1. amorphous In-Ga oxide (In:Ga = 3:1), O atom (bonded to 4 In at 2.11 to 2.32 Å), defect-free, quenched sample 4: LAK on r2SCAN geometries (remark: such values missed their lab check; a learned potential made the glass) ¹⁷O quadrupolar coupling constant C_Q -1.49 MHz
2. amorphous In-Ga-Zn-O (In:Ga:Zn = 10:1:1), O atom (bonded to 3 In; 3.72 Å from the defect) at interstitial H (charge -1; as H on metal; nearest metals In at 1.8 Å, In at 1.8 Å, In at 3.2 Å, In at 3.3 Å and In at 3.5 Å): r²SCAN (remark: such values missed their lab check; a learned potential made the glass; usually not the lowest form at this charge; includes a lasting rearrangement of the glass) ¹⁷O quadrupolar coupling constant C_Q 5.43 MHz, quadrupole asymmetry parameter η 0.43
3. amorphous In-Ga-Zn-O (In:Ga:Zn = 3:1:1), O atom (neighbours Ga at 1.82 Å (which has 4 O), Zn at 1.94 Å (4 O), In at 2.13 Å (5 O); 2.5 Å from the defect) at interstitial H (charge -1; as H on metal; nearest metals Zn at 1.7 Å, In at 1.9 Å, Zn at 2.5 Å, Ga at 3.0 Å and In at 3.1 Å): LAK on r2SCAN geometries (remark: such values missed their lab check; a learned potential made the glass; usually not the lowest form at this charge) ¹⁷O quadrupolar coupling constant C_Q 4.68 MHz, quadrupole asymmetry parameter η 0.15
4. amorphous GaZnO_x (Ga/Zn = 1/5), O atom (bonded to 4 Zn at 1.94 to 2.03 Å), defect-free, melt-quenched sample 1: r²SCAN (remark: such values missed their lab check; a learned potential made the glass) ¹⁷O quadrupolar coupling constant C_Q -2.06 MHz, quadrupole asymmetry parameter η 0.21
5. InGaZnO$_4$ (amorphous), O atom (bonded to 1 In, 1 Ga and 2 Zn at 1.87 to 2.12 Å), defect-free, melt-quenched sample 6: LAK on r2SCAN geometries (remark: such values missed their lab check; a learned potential made the glass) ¹⁷O quadrupolar coupling constant C_Q 3.20 MHz
6. Ga$_2$O$_3$ (amorphous), O atom (bonded to 3 Ga; 3.89 Å from the defect) at interstitial H (charge +1; as a hydroxyl; nearest metals Ga at 2.3 Å, Ga at 2.4 Å, Ga at 2.4 Å, Ga at 2.8 Å and Ga at 3.0 Å): LAK on r2SCAN geometries (remark: such values missed their lab check; a learned potential made the glass) ¹⁷O quadrupolar coupling constant C_Q 4.62 MHz
7. amorphous InGaO_x (In/Ga = 1/1), O atom (bonded to 3 In and 1 Ga; 2.97 Å from the defect) at an O vacancy (charge 0; the missing O was bonded to 1 In and 2 Ga; nearest metals Ga at 1.4 Å, Ga at 1.6 Å, In at 2.6 Å, In at 3.8 Å and In at 3.9 Å): LAK on r2SCAN geometries (remark: such values missed their lab check; a learned potential made the glass) ¹⁷O quadrupolar coupling constant C_Q 2.13 MHz
8. amorphous InZnO_x (In/Zn = 1/2), O atom (bonded to 3 In and 1 Zn; 2.84 Å from the defect) at an O vacancy holding one H (charge +1; as H on metal; the missing O was bonded to 3 In and 1 Zn; nearest metals Zn at 2.1 Å, In at 2.1 Å, In at 2.6 Å, In at 3.1 Å and In at 3.2 Å): HSE06 on r2SCAN geometries (remark: such values missed their lab check; a learned potential made the glass) ¹⁷O quadrupolar coupling constant C_Q -2.10 MHz
9. amorphous In-Ga-Zn-O (In:Ga:Zn = 4:2:3), O atom (bonded to 2 In and 1 Zn; 3.55 Å from the defect) at interstitial H (charge +1; as a hydroxyl; nearest metals Zn at 2.4 Å, Zn at 2.5 Å, Ga at 2.6 Å, In at 2.7 Å and In at 2.8 Å): r²SCAN (remark: such values missed their lab check; a learned potential made the glass) ¹⁷O quadrupolar coupling constant C_Q -5.59 MHz, quadrupole asymmetry parameter η 0.86
10. amorphous In-Ga-Zn-O (In:Ga:Zn = 1:1:2), O atom (bonded to 1 In, 1 Ga and 2 Zn at 1.89 to 2.32 Å), defect-free, melt-quenched sample 4: r²SCAN (remark: such values missed their lab check; a learned potential made the glass) ¹⁷O quadrupolar coupling constant C_Q 2.79 MHz, quadrupole asymmetry parameter η 0.64
11. amorphous In-Zn oxide (In:Zn = 1:1), O atom (bonded to 3 In and 1 Zn; 3.65 Å from the defect) at interstitial H (charge -1; as a hydroxyl; nearest metals Zn at 2.2 Å, Zn at 2.4 Å, In at 2.6 Å, In at 2.6 Å and In at 2.7 Å): LAK on r2SCAN geometries (remark: such values missed their lab check; a learned potential made the glass; metals trap two of the electrons, and in HSE06 such forms are almost never as stable as charge +1; includes a lasting rearrangement of the glass; the sign means little, as η is near 1) ¹⁷O quadrupolar coupling constant C_Q -2.18 MHz
12. amorphous In-Ga-Zn-O (In:Ga:Zn = 1:2:1), O atom (bonded to 2 In and 1 Ga; 2.92 Å from the defect) at interstitial H (charge -1; as H on metal; nearest metals Ga at 1.6 Å, Ga at 2.4 Å, Ga at 2.7 Å, Ga at 2.8 Å and Zn at 3.4 Å): LAK on r2SCAN geometries (remark: such values missed their lab check; a learned potential made the glass; usually not the lowest form at this charge) ¹⁷O quadrupolar coupling constant C_Q 5.67 MHz
13. amorphous In-Ga-Zn-O (In:Ga:Zn = 2:1:1), O atom (bonded to 2 In and 1 Zn; 3.75 Å from the defect) at an O vacancy (charge 0; the missing O was bonded to 2 In and 2 Zn; nearest metals Zn at 1.6 Å, Zn at 1.9 Å, In at 2.1 Å, In at 2.5 Å and Ga at 3.4 Å): HSE06 on r2SCAN geometries (remark: such values missed their lab check; a learned potential made the glass) ¹⁷O quadrupolar coupling constant C_Q 2.04 MHz
14. amorphous In-Ga-Zn-O (In:Ga:Zn = 2:3:1), O atom (bonded to 2 In, 1 Ga and 1 Zn; 3.09 Å from the defect) at an O vacancy (charge +2; the missing O was bonded to 1 In, 1 Ga and 1 Zn; nearest metals In at 2.8 Å, Zn at 2.9 Å, Ga at 3.1 Å, In at 3.3 Å and Ga at 3.5 Å): r²SCAN (remark: such values missed their lab check; a learned potential made the glass; includes a lasting rearrangement of the glass) ¹⁷O quadrupolar coupling constant C_Q -1.96 MHz, quadrupole asymmetry parameter η 0.84
15. In$_2$O$_3$ (amorphous), O atom (bonded to 4 In at 2.08 to 2.23 Å), defect-free, melt-quenched sample 1: r2SCAN with semicore states (remark: such values missed their lab check; a learned potential made the glass) ¹⁷O quadrupolar coupling constant C_Q -2.80 MHz
16. amorphous GaZnO_x (Ga/Zn = 1/2), O atom (bonded to 3 Zn; to 4 Zn without the defect; 3.97 Å from the defect) at an O vacancy holding one H (charge -1; as H on metal; the missing O was bonded to 1 Ga and 3 Zn; nearest metals Zn at 1.5 Å, Zn at 1.6 Å, Zn at 1.8 Å, Zn at 2.0 Å and Zn at 3.3 Å): r²SCAN (remark: such values missed their lab check; a learned potential made the glass; metals trap two of the electrons, and in HSE06 such forms are almost never as stable as charge +1) ¹⁷O quadrupolar coupling constant C_Q 4.30 MHz, quadrupole asymmetry parameter η 0.19
17. amorphous In-Ga-Zn-O (In:Ga:Zn = 5:1:6), O atom (bonded to 2 In and 2 Zn; 3.26 Å from the defect) at interstitial H (charge +1; as a hydroxyl; nearest metals Zn at 2.3 Å, Zn at 2.5 Å, In at 2.5 Å, In at 2.7 Å and In at 2.9 Å): LAK on r2SCAN geometries (remark: such values missed their lab check; a learned potential made the glass) ¹⁷O quadrupolar coupling constant C_Q -1.76 MHz
18. amorphous In-Ga-Zn-O (In:Ga:Zn = 3:1:2), O atom (bonded to 3 In and 1 Ga at 1.90 to 2.33 Å), defect-free, melt-quenched sample 5: LAK on r2SCAN geometries (remark: such values missed their lab check; a learned potential made the glass) ¹⁷O quadrupolar coupling constant C_Q -1.88 MHz
19. amorphous In-Ga-Zn oxide (In:Ga:Zn = 2:1:3), O atom (bonded to 1 In and 3 Zn; 3.28 Å from the defect) at interstitial H (charge +1; as a hydroxyl; nearest metals Zn at 2.3 Å, In at 2.3 Å, Zn at 2.4 Å, Ga at 2.7 Å and Zn at 3.0 Å): r²SCAN (remark: such values missed their lab check; a learned potential made the glass) ¹⁷O quadrupolar coupling constant C_Q -2.61 MHz, quadrupole asymmetry parameter η 0.72
20. amorphous GaZnO_x (Ga/Zn = 5/1), O atom (bonded to 3 Ga; 3.18 Å from the defect) at interstitial H (charge +1; as a hydroxyl; nearest metals Ga at 2.4 Å, Ga at 2.6 Å, Ga at 2.6 Å, Ga at 2.8 Å and Ga at 3.4 Å): HSE06 on r2SCAN geometries (remark: such values missed their lab check; a learned potential made the glass; includes a lasting rearrangement of the glass) ¹⁷O quadrupolar coupling constant C_Q 6.45 MHz
21. amorphous In-Ga-Zn-O (In:Ga:Zn = 1:1:4), O atom (bonded to 2 Ga and 2 Zn; to 2 Ga and 1 Zn without the defect; 2.80 Å from the defect) at an O vacancy holding one H (charge -1; as H on metal; the missing O was bonded to 1 In, 1 Ga and 2 Zn; nearest metals Zn at 1.6 Å, In at 1.6 Å, Zn at 2.1 Å, Zn at 2.4 Å and Ga at 2.9 Å): HSE06 on r2SCAN geometries (remark: such values missed their lab check; a learned potential made the glass; it may ionize in a larger cell; metals trap two of the electrons, and in HSE06 such forms are almost never as stable as charge +1) ¹⁷O quadrupolar coupling constant C_Q 3.39 MHz
22. amorphous In-Ga-Zn-O (In:Ga:Zn = 5:1:3), O atom (bonded to 2 In and 2 Zn; 3.68 Å from the defect) at an O vacancy (charge 0; the missing O was bonded to 1 Ga and 2 Zn; nearest metals Ga at 1.6 Å, Zn at 1.7 Å, Zn at 1.8 Å, In at 3.0 Å and Ga at 3.4 Å): LAK on r2SCAN geometries (remark: such values missed their lab check; a learned potential made the glass; the sign means little, as η is near 1) ¹⁷O quadrupolar coupling constant C_Q -3.75 MHz
23. amorphous In-Zn oxide (In:Zn = 5:1), O atom (neighbours In at 2.15 Å (which has 5 O), In at 2.19 Å (5 O), In at 2.23 Å (5 O), In at 2.62 Å (5 O); 1.94 Å from the defect) at an O vacancy (charge 0; the missing O was bonded to 4 In; nearest metals In at 2.0 Å, In at 2.1 Å, In at 2.3 Å, In at 2.4 Å and In at 3.5 Å): LAK on r2SCAN geometries (remark: such values missed their lab check; a learned potential made the glass; it may ionize in a larger cell) ¹⁷O quadrupolar coupling constant C_Q -4.01 MHz, quadrupole asymmetry parameter η 0.79
24. amorphous In-Ga-Zn-O (In:Ga:Zn = 4:1:1), O atom (bonded to 3 In and 1 Zn; 2.72 Å from the defect) at an O vacancy (charge +2; the missing O was bonded to 3 In and 1 Ga; nearest metals In at 2.2 Å, Ga at 2.2 Å, In at 2.4 Å, In at 2.7 Å and Zn at 3.0 Å): r²SCAN (remark: such values missed their lab check; a learned potential made the glass; includes a lasting rearrangement of the glass) ¹⁷O quadrupolar coupling constant C_Q 2.84 MHz, quadrupole asymmetry parameter η 0.80